Simulation summary

| Compound | System | Functional | Remark | Result |
|---|---|---|---|---|
| MoO adsorbed on silicon-terminated Mo3Si(110) after deposition of 14.8 at./nm² of silicon | 1.35 nm² surface supercell | rev-vdW-DF2 | the surface itself rearranges; an adsorbed state may be short-lived; the layer has a lower arrangement that the search missed | shortest bond from adsorbate Mo to surface Si 2.42 Å; shortest bond from adsorbate Mo to surface Mo 3.22 Å; shortest bond from adsorbate O to surface Si 1.66 Å; Mo-O bond length within the adsorbate 2.00 Å |
| 4H-SiC | vanadium at the Si position, 4H polytype, charge -1, spin 1, on the quasi-cubic site of Si, about C3v symmetry, nucleus: Si with 4 C at 1.84 to 1.90 Å, 3.09 Å from the atom with the most spin, mean of 6 alike | r²SCAN on HSE06 geometries | the isotropic part lacks core polarization | isotropic ²⁹Si hyperfine coupling a -19.5 MHz; axial ²⁹Si hyperfine coupling b (A∥ = a + 2b) -0.96 MHz |
| wet-etch step hydrolysing the Ge-H bond of GeH2(SiH3)-H (SiGe cluster model) with acid H3O⁺ in water | with 3 extra water molecules treated explicitly, 1 mol L⁻¹ etchant, direct pathway involving no adduct | B3LYP-D4/C-PCM | this method missed its lab check; ωB97M-V's barriers for Ge and SiGe are far above those from measured etch rates | Gibbs energy rise at 25 °C (between the two points that set ωB97M-V's barrier) 145.6 kJ/mol |
| o-ZrO2 (Pca2₁, polar) | (101) orientation, 0% biaxial strain, uniform P reversal, SA pathway (O across the cation planes) via Pbcm | HSE06 on r²SCAN+rVV10 geometries | - | calculated band gap (at the transition state) 5.51 eV |